Calculated properties

r2SCAN run on Mo5Nb (C2/m) finished: resistivity times mean free path along worst axis = 7.61 ×10⁻¹⁶ Ω m²
r2SCAN+U run on Nb2NiO6 (P1) finished: formation energy = -2.59 eV/atom
r2SCAN run on HRh3Sn (Pm-3m) finished: reflectance (450 nm) = 61 %, reflectance (550 nm) = 66 %, reflectance (633 nm) = 63 %, reflectance (650 nm) = 63 %
r2SCAN+rVV10 run on Br6KLiNp (P-31c) finished: electron mass (in the ab plane) = 36 m_e
HSE06 run on MnO4P (P-1) finished: calculated least direct gap = 3.30 eV
r2SCAN run on GeMnTi (Pnma) finished: net magnetic moment = 0.00 μB/atom
r2SCAN run on Bi12GaO20 (I23) finished: reflectance (450 nm) = 20 %, reflectance (550 nm) = 18 %, reflectance (633 nm) = 16 %, reflectance (650 nm) = 16 %
r2SCAN run on AgAu8Zn6 (R-3) finished: mean interband ε2 from 800 to 2500 nm = 60
r2SCAN+U+rVV10 run on Cl3CsV (P63/mmc) finished: electrons per atom (filled shells, Cs 5p) = 6.0, band centre from the valence band top (filled shells, Cs 5p) = -7.95 eV, electrons per atom (filled shells, V 3d) = 3.7, band centre from the valence band top (filled shells, V 3d) = -0.99 eV, electrons per atom (filled shells, Cl 3p) = 5.6, band centre from the valence band top (filled shells, Cl 3p) = -3.55 eV
r2SCAN+U run on Br4TlU (C2/c) finished: energy above hull = 80 meV/atom, density = 6.08 g/cm³
r2SCAN run on GaPtV6 (Pm-3) finished: colour CIELAB (L*) = 84, colour CIELAB (a*) = 0.00, colour CIELAB (b*) = 3, colour CIELAB (C*) = 3
r2SCAN+U+rVV10 run on Cl6HTl2V (P21/c) finished: mean field temperature = 2.2 K, Curie Weiss temperature = 2.2 K, magnon bandwidth = 1.2 meV
r2SCAN+U run on Fe3MoO12Sr4 (P4/mmm) finished: gap slope with pressure = -7.6 meV/GPa, calculated gap slope with log volume = 1.25 eV, log moment slope with log volume = 0.10, hydrostatic bulk modulus = 164 GPa
r2SCAN run on Ir3Sr2Zn9 (C2/c) finished: resistivity times mean free path along worst axis = 24.9 ×10⁻¹⁶ Ω m²
r2SCAN run on MnSiYb (Pnma) finished: electrons per atom (filled shells, Yb 5d) = 2.0, band centre from the Fermi level (filled shells, Yb 5d) = -3.44 eV, electrons per atom (filled shells, Yb 4f) = 13.7, band centre from the Fermi level (filled shells, Yb 4f) = -0.32 eV, electrons per atom (filled shells, Mn 3d) = 5.5, band centre from the Fermi level (filled shells, Mn 3d) = -3.22 eV
r2SCAN shifted to the HSE06 gap run on BaBe2AsP (I4mm) finished: refractive index at long wavelengths = 3.17, electronic permittivity = 10.0, refractive index at 589 nm = 3.22, birefringence at long wavelengths = 0.196, birefringence at 589 nm = 0.335, onset of direct absorption at 1 per μm = 0.82 eV
r2SCAN run on Ge2NaPd2 (I4/mmm) finished: absorption of a small sphere in water (400 to 700 nm) = 27 μm²/μm³, absorption of a small sphere in water (700 to 1350 nm) = 6.6 μm²/μm³
r2SCAN+U run on Ca3Mn2O12V3 (Ia-3d) finished: net magnetic moment = 0.55 μB/atom
r2SCAN run on Ni8Pt2Rh (C2/m) finished: net magnetic moment = 0.74 μB/atom
r2SCAN run on Mg3Sr3Zn8 (Immm) finished: shear modulus = 25.1 GPa, Young's modulus = 63.5 GPa, Poisson ratio = 0.27, density = 4.66 g/cm³, hydrostatic bulk modulus = 45.0 GPa, universal anisotropy index = 0.79
r2SCAN run on In2PdSc (I4/mmm) finished: plasma frequency = 4.65 eV, rms Fermi velocity = 5.22 ×10⁵ m/s, resistivity times mean free path = 12.8 ×10⁻¹⁶ Ω m², lowest plasma frequency = 4.57 eV, highest plasma frequency = 4.79 eV, resistivity times mean free path along best axis = 12.8 ×10⁻¹⁶ Ω m²
r2SCAN run on Ag2BaPt3 (P6/mmm) finished: interband ε2 (0.5 eV) = 13, interband ε2 (0.75 eV) = 14, interband ε2 (1 eV) = 10, interband ε2 (1.25 eV) = 27, interband ε2 (1.5 eV) = 27, interband ε2 (2 eV) = 24
r2SCAN run on C3OS3Sc8 (R-3m) finished: interband ε2 (3 eV) = 7.2, interband ε2 (5 eV) = 7.0
r2SCAN run on IrSb2 (P21/c) finished: elastic constant (C46) = -26.9 GPa